Crystal & Symmetry & System & Theory & Result \\
\hline
Zr₂NbCN₂ & P3m1, trigonal & wavelength: 800, thickness: 10 & DFT-PBEsol & least plasma energy over polarisations 6.32 eV; ratio of the second-greatest to the greatest of the three principal plasma energies 1; width of the clear window above the lowest plasmon 0.00 eV; reflectance at 800 nm 87 %; plasmonic quality −ε1/ε2 at 800 nm 2.66; lightness L* 86 \\
Hg9O & R-3m & wavelength: 633, thickness: 10 & DFT-r2SCAN & least plasma energy over polarisations 4.13 eV; ratio of the second-greatest to the greatest of the three principal plasma energies 1; reflectance at 633 nm 53 %; plasmonic quality −ε1/ε2 at 633 nm 0.52; lightness L* 76; redness a* 5 \\
CaZn & Cmcm & wavelength: 555, thickness: 10 & DFT-PBEsol & least plasma energy over polarisations 3.74 eV; ratio of the second-greatest to the greatest of the three principal plasma energies 0.80; reflectance at 555 nm 73 %; plasmonic quality −ε1/ε2 at 555 nm 1.51; lightness L* 88; redness a* -3 \\
RhPdSi & P6̄2m, hexagonal & wavelength: 633, thickness: 10 & DFT-PBEsol & least plasma energy over polarisations 3.79 eV; reflectance at 633 nm 49 %; plasmonic quality −ε1/ε2 at 633 nm 0.03; lightness L* 75; redness a* 0.00; yellowness b* 2 \\
Nb₈Pd & Fmmm, orthorhombic & wavelength: 633, thickness: 10 & r²SCAN+rVV10 & least plasma energy over polarisations 4.34 eV; reflectance at 633 nm 62 %; plasmonic quality −ε1/ε2 at 633 nm 0.33; lightness L* 81; redness a* 1; yellowness b* 3 \\
Li₅Hg₂Bi₅ & P4mm, tetragonal & wavelength: 633, thickness: 10 & DFT-PBE & least plasma energy over polarisations 2.15 eV; reflectance at 633 nm 71 %; plasmonic quality −ε1/ε2 at 633 nm 1.44; lightness L* 88; redness a* -2; yellowness b* 4 \\
ScIrSn & P6̄2m, hexagonal & - & DFT-r2SCAN & least plasma energy over polarisations 2.95 eV; share of sunlight that a flat surface absorbs 52 %; plasmonic quality −ε1/ε2 at 633 nm 0.00; reflectance at 633 nm 45 %; transmittance of daylight through a film 10 nm thick 23 %; contrast of the reflectance between polarisations at 633 nm 1 points \\
Sr₃Tl₁₃ & Im3̄m, cubic & wavelength: 532, thickness: 10 & DFT-PBEsol & least plasma energy over polarisations 4.63 eV; ratio of the second-greatest to the greatest of the three principal plasma energies 1; reflectance at 532 nm 78 %; plasmonic quality −ε1/ε2 at 532 nm 1.65; lightness L* 91; redness a* 1 \\
Sc₃Cd₃CN & P3m1, trigonal & wavelength: 633, thickness: 10 & DFT-PBEsol & least plasma energy over polarisations 1.00 eV; ratio of the second-greatest to the greatest of the three principal plasma energies 1; reflectance at 633 nm 61 %; plasmonic quality −ε1/ε2 at 633 nm 0.13; lightness L* 83; redness a* 2 \\
MgPdP & P6̄2m, hexagonal & - & DFT-r2SCAN & least plasma energy over polarisations 3.27 eV; share of sunlight that a flat surface absorbs 49 %; plasmonic quality −ε1/ε2 at 532 nm 0.00; reflectance at 532 nm 33 %; transmittance of daylight through a film 10 nm thick 51 %; contrast of the reflectance between polarisations at 532 nm 12 points \\
fluorite-type CoSi2 & Fm-3m & wavelength: 633, thickness: 10 & DFT-PBEsol & least plasma energy over polarisations 6.46 eV; ratio of the second-greatest to the greatest of the three principal plasma energies 1; reflectance at 633 nm 24 %; plasmonic quality −ε1/ε2 at 633 nm 0.00; lightness L* 62; redness a* -2 \\
Li₃MgPt₂Ge₂ & P4̄m2, tetragonal & - & DFT-r2SCAN & least plasma energy over polarisations 6.36 eV; share of sunlight that a flat surface absorbs 28 %; plasmonic quality −ε1/ε2 at 633 nm 3.09; reflectance at 633 nm 83 %; transmittance of daylight through a film 10 nm thick 74 % \\